* orthorhombic Al5Au3Sr2 (Ibam): r2SCAN meta-GGA plasma frequency 4.25 eV, rms Fermi velocity 5.92 ×10⁵ m/s, resistivity times mean free path 17.3 ×10⁻¹⁶ Ω m², lowest plasma frequency 3.93 eV, highest plasma frequency 4.45 eV, resistivity times mean free path along best axis 15.0 ×10⁻¹⁶ Ω m²
* tetragonal Zn5CuPd2Mg2 (P4/mbm): r2SCAN meta-GGA plasma frequency 5.56 eV, rms Fermi velocity 7.78 ×10⁵ m/s, resistivity times mean free path 13.6 ×10⁻¹⁶ Ω m², lowest plasma frequency 5.36 eV, highest plasma frequency 5.94 eV, resistivity times mean free path along best axis 12.6 ×10⁻¹⁶ Ω m²